Task: estimate the r2SCAN result for the DyCr₄Al₈(110) surface in I4/mmm, #139 (terminated by a half layer of Cr over 2 Al) (remark: 4f moments left out).
Answer: local magnetic moment of the topmost Cr atoms 3.41 Bohr magnetons

Task: estimate the HSE06 result for the Se vacancy (V_Se) in MgHg₂Se₃ in Imm2, #44 (crystallographic site 4d, (x, y, z) = (0, 0.16, 0.25)) (remark: further charges may be stable).
Answer: charge-state transition level (2+/+) referenced to the VBM 0.95 eV, charge-state transition level (2+/+) under the CBM 0.02 eV, charge-state transition level (+/0) referenced to the VBM 0.97 eV and donor ionization energy (+/0) 0.00 eV